First-principles data

formula & symmetry & case & lab value & theory & remark & result \\
\hline
MnFeNi2(110) surface & P4mm & 3.5 Å slab & - & MEAM (force field) & - & surface energy 1.93 J/m² \\
PbSnTe2 & P4/mmm & (110) surface, 6.4 Å film & - & GGA-PBEsol & - & electron affinity 3.43 eV \\
YbTe & Fm-3m & (001) surface, 12.5 Å film & - & r2SCAN+D4 & doubtful: it includes the strain energy of another functional's geometry & surface energy 0.49 J/m² \\
theta-aluminum oxide(001) surface & - & 16.3 Å slab & Al2O3 (phase not stated): electron affinity 1.92 eV & LDA & - & electron affinity 3.91 eV \\
LiHgP & R3m & neutral Hg vacancy, under +3% of biaxial strain in the (111) plane, 24-atom cell & - & GGA-PBE & - & mean outward displacement of first-shell atoms from the defect site 0.033 Å; largest displacement of a host atom 0.311 Å \\
Pb3S2Se & P-3m1 & neutral vacant Pb site (Va(Pb)) (next to 3 S and 3 Se), supercell size: 24 atoms, reference: pure elements & - & GGA-PBEsol & - & defect formation energy 2.26 eV \\
Na3LiI4 & R-3m & (10-10) surface, 3.9 Å film & - & PET-OMat-S (machine-learned potential) & - & surface energy 0.16 J/m² \\
M'-yttrium tantalate(010) surface & - & 10.8 Å slab & - & GGA-PBEsol & - & ionization energy 7.62 eV \\